Simulation summary

L12 Pt3Zn
functional: PET-MAD-S 1.6 (machine-learned potential)
bulk modulus B: 210 GPa

LaAl2C (space group #180)
functional: MACE-MPA-0 (machine-learned potential)
bulk modulus B: 89 GPa

Pt
functional: rSCAN
bulk modulus B: 272 GPa
experimental value: bulk modulus = 278.3 GPa (300 K)

Fe2PtNi (space group I4/mmm)
functional: EAM (force field)
bulk modulus B: 173 GPa

HfNb2TiSi8 (space group #8)
functional: SevenNet-0 (machine-learned potential)
bulk modulus B: 144 GPa

Pr (space group #225)
functional: MACE-MPA-0 (machine-learned potential)
bulk modulus B: 31 GPa
experimental value: Pr (hexagonal, P63/mmc): bulk modulus = 28.8 GPa

MgCo3O4 (space group Amm2)
functional: PET-OMat-S (machine-learned potential)
remark: not the ground state
bulk modulus B: 114 GPa

MoWO4 (space group #65)
functional: PET-OMAD-S (machine-learned potential)
bulk modulus B: 277 GPa